interstitial O in a stack of monoclinic ZrO2(010) between TiN(001) electrodes with 5.5 extra O per nm² (interface 1, 8.1 Å between the defect and the outermost electrode plane, in m-phase ZrO2, 9.2·10¹³ cm⁻²) was studied in DFT-r2SCAN (remark: one site in one model; a lone defect's would differ; only one void was searched; not checked against measurements), where its defect formation energy for electrons exchanged with the electrode Fermi level, with respect to O2 molecules equals -0.74 eV. O vacancy (V_O) in an MIM stack of amorphous Al2O3 with W(110) electrodes (interface #1, 7.2 Å from the electrode's outermost atomic layer, in amorphous Al2O3, CN = 3 (Al), 8.8×10¹³/cm²) was studied in DFT-HSE06 (remark: one site in one model; not checked against measurements), where its defect formation energy for electrons exchanged with the electrode Fermi level, with respect to O2 molecules equals 6.33 eV and its energy change on transferring O from this site to an interstitial site within the gate metal (negative if favorable) equals 7.04 eV. Within DFT-HSE06, an N vacancy in a stack of monoclinic HfO2(010) between TiN(001) electrodes (in the electrode's outer plane at interface 1, at a site bonded to 5 Ti, 9.4×10¹³ per cm²) (remark: one site in one model; not checked against measurements) is found to have a defect formation energy for electrons exchanged with the electrode Fermi level, with respect to N2 molecules of 2.88 eV. interstitial H in a stack of monoclinic HfO2(010) between Mo(110) electrodes with 5.6 more O per nm² (d = 1.6 Å from the electrode's outermost plane, interface 1, 9.4×10¹³ cm^-2) was studied in DFT-HSE06 (remark: one site in one model; not checked against measurements), where its defect formation energy for electrons exchanged with the electrode Fermi level, with respect to H2 molecules equals -0.59 eV.